DFT results

ZrNbMo [No. 156] / r²SCAN+rVV10 / formation enthalpy 0.02 eV/atom
TiCu₃S₄ [No. 215] / r²SCAN+SOC / formation enthalpy -0.77 eV/atom
Pb4S3Te [Cmmm] / GGA-PBEsol / formation enthalpy -0.48 eV/atom
CuAlF₆ [No. 148] / SevenNet-0 (machine-learned potential) / formation enthalpy -2.37 eV/atom
Fe₅As [No. 65] / GGA-PBEsol / formation enthalpy -0.03 eV/atom
ZnH₂CdO₂Cl₂ [No. 156] / GGA-PBEsol / formation enthalpy -1.16 eV/atom
CaNiSi₃ [No. 107] / HSE (remark: doubtful: it includes the strain energy of another functional's geometry) / formation enthalpy -0.47 eV/atom
BaEuIr₂Ge₆ [No. 38] / HSE / formation enthalpy -0.59 eV/atom
CaAg₂SiS₄ [No. 121] / DFT-LDA (remark: doubtful: it includes the strain energy of another functional's geometry) / formation enthalpy -0.88 eV/atom
MgRh₂ [No. 227] / GGA-PBEsol / formation enthalpy -0.19 eV/atom
Pb₂TeI₂ [No. 166] / optB88-vdW / formation enthalpy -0.83 eV/atom
Be₂SnGeP₂As₂ [No. 5] / PET-OMAD-S (machine-learned potential) / formation enthalpy -0.20 eV/atom
CuPdAs [P4/nmm] / HSE / formation enthalpy -0.24 eV/atom
InAl₃As₄ [No. 121] / GGA-PBEsol / formation enthalpy -0.37 eV/atom
Ca₃BAsO₃ [No. 194] / TPSS (remark: doubtful: it includes the strain energy of another functional's geometry) / formation enthalpy -2.45 eV/atom
LiTlC [No. 216] / GGA-PBEsol / formation enthalpy 0.77 eV/atom
YNiAs [P63/mmc] / TPSS / formation enthalpy -1.08 eV/atom
VSn₃S₅Se₃ [No. 6] / rVV10 / formation enthalpy -0.49 eV/atom
Ba2InTaO6 [Fm-3m] / r²SCAN+rVV10 / formation enthalpy -3.05 eV/atom
Ti₂InB₂ [No. 65] / r²SCAN / formation enthalpy -0.70 eV/atom
InSi₅ [No. 123] / BEEF-vdW / formation enthalpy 0.50 eV/atom
MgGa₂GeN₄ [No. 82] / AM05 / formation enthalpy -0.63 eV/atom
Zr₃Cu [No. 123] / r²SCAN / formation enthalpy -0.08 eV/atom
HfPtS₂ [No. 166] / r²SCAN / formation enthalpy -1.01 eV/atom
CaCo2SiSb [I4mm] / rMS-RPBEl (remark: doubtful: it includes the strain energy of another functional's geometry) / formation enthalpy -0.41 eV/atom
SrCu₂Ge [No. 166] / DFT-LDA (remark: doubtful: it includes the strain energy of another functional's geometry) / formation enthalpy -0.27 eV/atom
ScAuIn [F-43m] / LAK / formation enthalpy -0.60 eV/atom
Ru₅Ge₂Si₃ [No. 123] / r²SCAN+rVV10 / formation enthalpy -0.49 eV/atom
Cu₂C₄N₂H₄IBr [No. 1] / DFT-LDA (remark: doubtful: it includes the strain energy of another functional's geometry) / formation enthalpy -0.18 eV/atom
Si₃Te₄ [No. 166] / r²SCAN+rVV10 / formation enthalpy 0.10 eV/atom
TiPd₂Zn [No. 139] / r²SCAN / formation enthalpy -0.64 eV/atom
WMoPt2 [Pmm2] / AM05 (remark: doubtful: it includes the strain energy of another functional's geometry) / formation enthalpy -0.31 eV/atom